Calculated properties

SnNi6Y12 (Im-3) | HSE06 | density of states within about 0.4 eV of the Fermi energy 0.646 states/eV per atom
calcium monoaluminate (CaAl2O4) (P2_1/m) | r2SCAN | electron effective mass m* 1.35 m_0
Cu2SnCl6 (R3), sheet, 1 layer | SevenNet-l3i5+D3(BJ) (machine-learned potential) | formation energy per atom -0.7 eV per atom
GaIn5P5Sb (Pmm2), neutral vacancy on the P sublattice (site 4 of 5), 24 atoms per supercell, pure elements as reference | HSE06 (remark: doubtful: it includes the strain energy of another functional's geometry) | formation energy 3.0 eV